Q: What does GGA-PBEsol give for FeAu3 (Pmmn)?
A: The volumetric mass density is 16.91 g/cc, the mean nearest-neighbour (NN) spacing is 2.755 Å, the unit-cell parameter a is 4.644 Å, the lattice parameter b is 5.688 Å, the lattice constant c is 4.809 Å and the mean Fe-site bond distance (CN = 12) is 2.816 Å.

Task: estimate the r²SCAN result for LaY2Sn (P4/mmm).
Answer: volumetric mass density 5.827 g/cc, mean nearest-neighbour (NN) spacing 3.349 Å, unit-cell parameter a 3.787 Å, lattice constant c 8.653 Å and mean Sn-site bond distance (CN = 12) 3.426 Å

Task: estimate the r²SCAN result for InAlNSb (P3m1).
Answer: volumetric mass density 5.343 g/cc, mean nearest-neighbour (NN) spacing 2.156 Å, unit-cell parameter a 3.901 Å, lattice constant c 6.545 Å and mean N-site bond distance (CN = 4) 2.206 Å

Task: estimate the GGA-PBEsol result for ZrMo₂B₂ (I4/mmm).
Answer: volumetric mass density 7.990 g/cc, mean nearest-neighbour (NN) spacing 2.195 Å, unit-cell parameter a 3.562 Å, lattice constant c 9.985 Å and mean Mo-site bond distance (CN = 8) 2.464 Å

Task: estimate the r²SCAN result for Ca₂Co₃Cu (R3̄m).
Answer: volumetric mass density 5.534 g/cc, mean nearest-neighbour (NN) spacing 2.671 Å, unit-cell parameter a 4.991 Å, lattice constant c 13.38 Å and mean Cu-site bond distance (CN = 12) 2.799 Å

Q: What does HSE give for CsRbK2Au2P2 (Pm)?
A: The volumetric mass density is 4.986 g/cc, the mean nearest-neighbour (NN) spacing is 2.922 Å, the unit-cell parameter a is 6.254 Å, the lattice parameter b is 6.440 Å, the lattice constant c is 6.536 Å and the interaxial angle β in the conventional cell is 107.9 deg.

Task: estimate the r²SCAN result for Pt₅Ga (P6̄2m).
Answer: volumetric mass density 19.09 g/cc, mean nearest-neighbour (NN) spacing 2.764 Å, unit-cell parameter a 4.792 Å, lattice constant c 4.571 Å and mean Ga-site bond distance (CN = 12) 2.780 Å

Task: estimate the r²SCAN result for LaAgO₂ (P6₃/mmc).
Answer: volumetric mass density 5.954 g/cc, mean nearest-neighbour (NN) spacing 2.138 Å, unit-cell parameter a 3.820 Å, lattice constant c 12.30 Å and mean Ag-site bond distance (CN = 2) 2.039 Å

Q: What does r²SCAN give for IrRhHgGa (F4̄3m)?
A: The volumetric mass density is 15.27 g/cc, the mean nearest-neighbour (NN) spacing is 2.713 Å, the unit-cell parameter a is 6.266 Å and the mean Hg-site bond distance (CN = 8) is 2.713 Å.

Q: What does GGA-PBEsol give for LiAuTe (P6₃mc)?
A: The volumetric mass density is 8.472 g/cc, the mean nearest-neighbour (NN) spacing is 2.752 Å, the unit-cell parameter a is 4.495 Å, the lattice constant c is 7.426 Å and the mean Li-site bond distance (CN = 12) is 3.221 Å.

Task: estimate the GGA-PBEsol result for La₄Pb₃GeO₄ (I4mm).
Answer: volumetric mass density 7.981 g/cc, mean nearest-neighbour (NN) spacing 2.608 Å, unit-cell parameter a 5.746 Å, lattice constant c 16.56 Å and mean Ge-site bond distance (CN = 4) 3.108 Å

Q: What does GGA-PBEsol give for Li2Ni4AsP3 (Amm2)?
A: The volumetric mass density is 5.244 g/cc, the mean nearest-neighbour (NN) spacing is 2.335 Å, the unit-cell parameter a is 5.392 Å, the lattice parameter b is 5.285 Å, the lattice constant c is 9.256 Å and the mean interatomic distance between phosphorus and its 5 nearest neighbouring atoms is 2.211 Å.

Task: estimate the GGA-PBEsol result for GdY₃Ir₆Ga₂ (R3m).
Answer: volumetric mass density 13.55 g/cc, mean nearest-neighbour (NN) spacing 2.689 Å, unit-cell parameter a 5.503 Å, lattice constant c 24.06 Å, mean interatomic distance between yttrium and its 16 nearest neighbouring atoms 3.148 Å and mean interatomic distance between gadolinium and its 16 nearest neighbouring atoms 3.149 Å

Task: estimate the r2SCAN+D3(BJ) result for CuAgAl₂C₂O₂Cl₈ (P1).
Answer: volumetric mass density 2.479 g/cc, mean nearest-neighbour (NN) spacing 1.863 Å, unit-cell parameter a 6.880 Å, lattice parameter b 6.977 Å, lattice constant c 8.520 Å and mean nearest-neighbour distance of Cu 1.808 Å

Q: What does r²SCAN give for Ga₂Al₃P₂As₃ (R3m)?
A: The volumetric mass density is 3.858 g/cc, the mean nearest-neighbour (NN) spacing is 2.400 Å, the unit-cell parameter a is 3.952 Å, the lattice constant c is 48.41 Å and the mean Ga-site bond distance (CN = 4) is 2.416 Å.

Task: estimate the r²SCAN result for Sr₂AuZn (Amm2).
Answer: volumetric mass density 5.994 g/cc, mean nearest-neighbour (NN) spacing 2.992 Å, unit-cell parameter a 4.520 Å, lattice parameter b 4.567 Å, lattice constant c 11.75 Å and mean Au-site bond distance (CN = 2) 2.678 Å

Q: What does r²SCAN give for Ta2NbWO6 (R3)?
A: The volumetric mass density is 10.83 g/cc, the mean nearest-neighbour (NN) spacing is 2.101 Å, the unit-cell parameter a is 4.828 Å, the lattice constant c is 16.73 Å, the mean interatomic distance between niobium and its 6 nearest neighbouring atoms is 2.143 Å and the mean interatomic distance between tantalum and its 6 nearest neighbouring atoms is 2.123 Å.

Task: estimate the r²SCAN result for Ti₄P₅ (I4/m).
Answer: volumetric mass density 3.819 g/cc, mean nearest-neighbour (NN) spacing 2.460 Å, unit-cell parameter a 7.791 Å, lattice constant c 4.961 Å and mean first-shell distance at the P site 2.481 Å

Q: What does GGA-PBEsol give for Hf₂Nb₂C₃N (Pmmm)?
A: The volumetric mass density is 10.74 g/cc, the mean nearest-neighbour (NN) spacing is 2.220 Å, the unit-cell parameter a is 3.197 Å, the lattice parameter b is 4.470 Å, the lattice constant c is 6.412 Å and the mean Nb-site bond distance (CN = 6) is 2.256 Å.

Q: What does r²SCAN give for AlPOTe₂Se (P1)?
A: The volumetric mass density is 4.021 g/cc, the mean nearest-neighbour (NN) spacing is 2.010 Å, the unit-cell parameter a is 5.513 Å, the lattice parameter b is 6.244 Å, the lattice constant c is 6.354 Å and the mean interatomic distance between selenium and its 2 nearest neighbouring atoms is 2.325 Å.

Task: estimate the r²SCAN result for Na₂ZnSnSeS₃ (Cm).
Answer: volumetric mass density 3.280 g/cc, mean nearest-neighbour (NN) spacing 2.471 Å, unit-cell parameter a 7.892 Å, lattice parameter b 7.788 Å, lattice constant c 7.688 Å and interaxial angle β in the conventional cell 119.7 deg

Task: estimate the HSE result for GaAlB₂As₃P (Pm).
Answer: volumetric mass density 4.424 g/cc, mean nearest-neighbour (NN) spacing 2.129 Å, unit-cell parameter a 6.316 Å, lattice parameter b 3.650 Å, lattice constant c 6.445 Å and interaxial angle β in the conventional cell 109.1 deg

Q: What does r²SCAN give for Hf₂ScMn₃Ge₃ (Amm2)?
A: The volumetric mass density is 8.605 g/cc, the mean nearest-neighbour (NN) spacing is 2.632 Å, the unit-cell parameter a is 3.776 Å, the lattice parameter b is 11.82 Å, the lattice constant c is 6.785 Å and the mean interatomic distance between scandium and its 15 nearest neighbouring atoms is 3.106 Å.

Q: What does r²SCAN give for GaAuO₃ (Cmmm)?
A: The volumetric mass density is 9.089 g/cc, the mean nearest-neighbour (NN) spacing is 1.960 Å, the unit-cell parameter a is 7.789 Å, the lattice parameter b is 9.894 Å, the lattice constant c is 2.984 Å and the mean interatomic distance between gallium and its 4 nearest neighbouring atoms is 1.920 Å.

Q: What does r²SCAN give for MoCu₂ (P4/mmm)?
A: The volumetric mass density is 7.240 g/cc, the mean nearest-neighbour (NN) spacing is 2.479 Å, the unit-cell parameter a is 4.543 Å, the lattice constant c is 2.479 Å and the mean Cu-site bond distance (CN = 6) is 2.551 Å.

Q: What does r²SCAN give for Nb3Mn2Pd (P4/mmm)?
A: The volumetric mass density is 9.133 g/cc, the mean nearest-neighbour (NN) spacing is 2.659 Å, the unit-cell parameter a is 2.971 Å, the lattice constant c is 10.20 Å and the mean first-shell distance at the Nb site is 2.826 Å.

Q: What does GGA-PBEsol give for TaC₂ (P6/mmm)?
A: The volumetric mass density is 12.75 g/cc, the mean nearest-neighbour (NN) spacing is 2.022 Å, the unit-cell parameter a is 3.187 Å, the lattice constant c is 3.034 Å and the mean C-site bond distance (CN = 3) is 1.840 Å.

Task: estimate the r²SCAN result for MgCd₂ZnSe₄ (Pmm2).
Answer: volumetric mass density 4.924 g/cc, mean nearest-neighbour (NN) spacing 2.537 Å, unit-cell parameter a 4.211 Å, lattice parameter b 8.445 Å, lattice constant c 5.978 Å and mean Se-site bond distance (CN = 4) 2.586 Å

Task: estimate the r²SCAN result for WRuNi₂ (P4/mmm).
Answer: volumetric mass density 13.38 g/cc, mean nearest-neighbour (NN) spacing 2.570 Å, unit-cell parameter a 3.635 Å, lattice constant c 3.779 Å and shortest W–X distance (X any atom) 2.570 Å

Q: What does r²SCAN give for SrNb2Si2C (P4/mmm)?
A: The volumetric mass density is 5.239 g/cc, the mean nearest-neighbour (NN) spacing is 2.383 Å, the unit-cell parameter a is 4.300 Å, the lattice constant c is 5.857 Å and the mean Nb-site bond distance (CN = 2) is 2.150 Å.

Q: What does r²SCAN give for BaCaHgSb₂ (Cmc2₁)?
A: The volumetric mass density is 6.208 g/cc, the mean nearest-neighbour (NN) spacing is 3.070 Å, the unit-cell parameter a is 4.735 Å, the lattice parameter b is 18.77 Å, the lattice constant c is 7.481 Å and the mean Hg-site bond distance (CN = 4) is 2.932 Å.

Q: What does r²SCAN give for ilmenite-type CaPbO3 (R-3)?
A: The volumetric mass density is 6.783 g/cc, the mean nearest-neighbour (NN) spacing is 2.183 Å, the unit-cell parameter a is 5.711 Å, the lattice constant c is 15.36 Å and the mean Ca-site bond distance (CN = 6) is 2.373 Å.